Mg5OSe4 in I-4m2, No. 119 / DFT-LDA / volume 21.8 Å^3/atom